First-principles data

Within r²SCAN+rVV10, monoclinic Gd3BiO3(100) covered by monoclinic Ni3Sn4(001) (remark: this method failed a lab check: work of separation) is found to have an ideal work of separation of 1.47 J/m^2. Within r²SCAN with HSE06 band edges, the Be–CdSe(0001) interface (remark: this method failed a lab check: a barrier's change between two contacts on one III–V crystal; this method failed a lab check: a barrier's change between two nitrides or other such compounds on Si or Ge) is found to have an electron Schottky barrier of -0.20 eV and a hole Schottky barrier of 1.62 eV. Within a dielectric-dependent hybrid + SOC, the junction between Ba0.5Ca0.5SnO3 and KTa0.75Sb0.25O3 (substrate: KTa0.75Sb0.25O3(001)) (remark: this method failed a lab check: barrier for electrons) is found to have a conduction band offset Ec(KTa0.75Sb0.25O3) − Ec(Ba0.5Ca0.5SnO3) of 0.214 eV. Within r²SCAN+rVV10, 6H SiC(10-10) covered by bcc Cr(100) is found to have a shortest nearest-neighbour distance across the interface of 2.06 Å. Within r²SCAN+rVV10 with HSE06 band edges, SiO2(110) (I-42d) deposited on tetragonal BaTe3(001) is found to have a valence band offset Ev(SiO2) − Ev(BaTe3) of -3.51 eV and a conduction band offset Ec(SiO2) − Ec(BaTe3) of 2.94 eV. Within HSE06, interstitial H at the ScSi(010)/Si(001) interface (1.69×10¹⁴ cm⁻²) (remark: an idealized interface; the same calculation in r2SCAN failed its lab check) is found to have an E(interstitial in Si interior) − E(main interface site) of 2.04 eV, a relative energy of the interface interstitial (main interface site as zero) of 0.00 eV and a ΔE (main interface site → interstitial site in bulk ScSi) of -0.06 eV. Within r2SCAN, Nb5Te4 on InP(110) is found to have a specific interface energy γi of 0.54 J/m^2. Y5Sn3 on SiGe(001) was studied in r²SCAN with HSE06 band edges (remark: this method failed its lab check), where its electron Schottky barrier equals 0.48 eV and its hole Schottky barrier equals 0.55 eV. an a-SiO2/mostly crystalline HfO2 interface with a 75/25 U/Te mixed-oxide layer was studied in r2SCAN (remark: a learned potential made the glass), where its ΔVT equals -0.305 V, its thickness gain equals 4.033 Å and its E_form per cation w.r.t. crystalline oxide equals 0.142 eV. Within r2SCAN, La2Ni3 on InP(110) is found to have a specific interface energy γi of -1.59 J/m^2. Within HSE06 + SOC, In0.375Al0.625P/Al0.4375Ga0.5625As on GaAs(001) is found to have a conduction band offset Ec(Al0.4375Ga0.5625As) − Ec(In0.375Al0.625P) of 0.338 eV, a valence band offset Ev(In0.375Al0.625P) − Ev(Al0.4375Ga0.5625As) of -0.564 eV, a calculated band gap of In0.375Al0.625P of 2.141 eV and a calculated band gap of Al0.4375Ga0.5625As of 1.916 eV. Fddd TiGe2(111) on P21/c BaO2H2(10-1) was studied in r²SCAN+rVV10, where its shortest nearest-neighbour distance across the interface equals 1.76 Å and its interfacial dipole energy equals 2.01 eV. Within r²SCAN+rVV10 with HSE06 band edges, the BaO(110)/Ir(111) interface is found to have an electron Schottky barrier of 1.49 eV. Within r²SCAN+rVV10, cubic TaC(100) covered by t-HfO2(001) (distorted by relaxation) (remark: an idealized interface; this method failed its lab check) is found to have an inverse interfacial capacitance density including ionic relaxation of 0.2 m²/F and a static EOT adder with relaxed ions of 0.1 Å. Within r²SCAN+rVV10 with HSE06 band edges, body-centered cubic Nb(110) on orthorhombic CrSBr(001) (remark: this method failed a lab check: a barrier's change between two metals on one substrate) is found to have an electron Schottky barrier of 0.37 eV and a hole Schottky barrier of 1.36 eV. cubic AlAs(110) deposited on tetragonal InGaAs2(100) [zincblende (110)], coincidence cell 2 was studied in r²SCAN+rVV10 with dielectric-dependent hybrid r²SCAN band edges (remark: not checked against measurements), where its valence band offset Ev(AlAs) − Ev(InGaAs2) equals -0.88 eV and its conduction band offset Ec(AlAs) − Ec(InGaAs2) equals 0.77 eV. Within r²SCAN+rVV10 with HSE06 band edges, cubic TiIr3(100) on cubic TiPtSn(100) (remark: this method failed a lab check: a barrier's change between two metals on one substrate) is found to have an electron Schottky barrier of 0.93 eV and a hole Schottky barrier of 0.28 eV. a crystalline HfZrN2/amorphous ZrO2 stack was studied in r2SCAN (remark: a learned potential made the glass; this method failed its lab check), where its Φm,eff equals 3.393 eV. the Ni3Si–Si(100) interface, with Ba segregation was studied in r²SCAN with HSE06 band edges (remark: this method failed its lab check), where its electron Schottky barrier equals 0.40 eV and its hole Schottky barrier equals 0.72 eV. Within a dielectric-dependent hybrid + SOC, the junction between β-Al1.25In0.5Ga0.25O3 and β-Al0.25In0.25Ga1.5O3 (substrate: β-Al1.25In0.5Ga0.25O3(010)) (remark: this method failed a lab check: barrier for holes) is found to have a valence band offset Ev(β-Al1.25In0.5Ga0.25O3) − Ev(β-Al0.25In0.25Ga1.5O3) of -0.199 eV. K0.5Ag0.5NbO3/Ba0.5Sr0.5Sn0.25Ti0.75O3 on Ba0.5Sr0.5Sn0.25Ti0.75O3(001) was studied in a dielectric-dependent hybrid + SOC (remark: this method failed a lab check: barrier for electrons), where its conduction band offset Ec(Ba0.5Sr0.5Sn0.25Ti0.75O3) − Ec(K0.5Ag0.5NbO3) equals 0.563 eV. Within r²SCAN+rVV10, Pnma TiSi(001) on I4/mcm RbN3(100) is found to have a shortest nearest-neighbour distance across the interface of 2.12 Å and an interfacial dipole energy of 1.37 eV. Within r²SCAN+rVV10, orthorhombic P(010) covered by tetragonal K2HgO2(001) is found to have an ideal work of separation of 0.29 J/m^2, a shortest nearest-neighbour distance across the interface of 3.44 Å and an interfacial dipole energy of -1.37 eV. I-42d ZnSiAs2(100) on F-43m CuCl(100), fit 2 was studied in r²SCAN+rVV10 with HSE06 band edges (remark: this method missed its lab check), where its valence band offset Ev(ZnSiAs2) − Ev(CuCl) equals 0.80 eV and its conduction band offset Ec(ZnSiAs2) − Ec(CuCl) equals 0.13 eV.